Simulation summary

Task: estimate the DFT-r2SCAN result for the 193Ir Mössbauer spectrum of tetragonal Ti2Mn2CoIrSi2 (P-4m2).
Answer: isomer shift against Ir metal (Ir) 0.62 mm/s

Q: What does DFT-r2SCAN give for the 193Ir Mössbauer spectrum of cubic MgNbCoIr (F-43m)?
A: The isomer shift against Ir metal (Ir) is 1.66 mm/s.

Q: What does DFT-r2SCAN give for the 193Ir Mössbauer spectrum of RhIrB (P21/m)?
A: The isomer shift against Ir metal (Ir) is -0.09 mm/s.

Q: What does DFT-r2SCAN give for the 193Ir Mössbauer spectrum of HfNiIr2 (P4/mmm)?
A: The isomer shift against Ir metal (Ir) is 0.82 mm/s.

Q: What does r2SCAN+rVV10 give for the 193Ir Mössbauer spectrum of monoclinic PtIr2Te6 (C2/m)?
A: The isomer shift against Ir metal (Ir) is -0.61 mm/s.

Task: estimate the DFT-r2SCAN result for the 193Ir Mössbauer spectrum of hexagonal Hf6IrSn2 (P-62m).
Answer: isomer shift against Ir metal (Ir) 2.54 mm/s

Q: What does DFT-r2SCAN give for the 193Ir Mössbauer spectrum of rhombohedral V2IrC (R-3m)?
A: The isomer shift against Ir metal (Ir) is 0.61 mm/s.

Task: estimate the DFT-r2SCAN result for the 193Ir Mössbauer spectrum of trigonal AgIrAsO6 (P-31c).
Answer: isomer shift against Ir metal (Ir) 0.33 mm/s

Q: What does DFT-r2SCAN give for the 193Ir Mössbauer spectrum of tetragonal TaNiIr2 (P4/mmm)?
A: The isomer shift against Ir metal (Ir) is 0.71 mm/s.

Task: estimate the DFT-r2SCAN result for the 193Ir Mössbauer spectrum of tetragonal ZrIr4Zn2Sn (P4/mmm).
Answer: isomer shift against Ir metal (Ir) -0.53 mm/s

Q: What does DFT-r2SCAN give for the 193Ir Mössbauer spectrum of monoclinic Ni3IrZn (P21/c)?
A: The isomer shift against Ir metal (Ir) is 0.77 mm/s.

Task: estimate the DFT-r2SCAN result for the 193Ir Mössbauer spectrum of BaSrIr2N2 (P-4m2).
Answer: isomer shift against Ir metal (Ir) 1.87 mm/s